Simulation summary

With r²SCAN, we obtain for rhombohedral Ca<sub>4</sub>MgCdNiS<sub>7</sub> in R3m, no. 160 a largest atomic moment of 1.48 μB, a magnetisation of 0.00 T and a lead of parallel spins over the best other order of -10 meV per magnetic atom.